Within r2SCAN on r2SCAN+rVV10 geometries, an unsupported (111) nanosheet comprising 6 cationic layers of m-HfO₂ (P21/c) (bare, doped with 2 N for O and 1 O vacancy per 49 Å² cell, dopants in the middle layers) (remark: not checked against measurements) is found to have an energy to dissolve nitrogen, consuming NH₃ and producing H₂O of 3.318 eV per N and an absolute change in vacuum-level offset upon doping of 0.02 eV.
Within PBEsol on r2SCAN+rVV10 geometries, an isolated slab with 6 metal-atom layers built from bulk ferroelectric Pca21 Hf₀.₅Zr₀.₅O₂ in the (100) orientation (polar axis c, Hf and Zr in alternate planes, 1×2 cell, bare, doped with 1 N for O and 1 F for O per 51 Å² cell, dopants in the second cation layer at the face with the lower vacuum level before doping) (remark: not checked against measurements; the doped film is only metastable) is found to have a N incorporation energy from HF and NH₃ with H₂O formed of 1.722 eV per N and a doping-induced change in the vacuum-level step (face with the higher undoped vacuum level minus face with the lower) of 0.34 eV.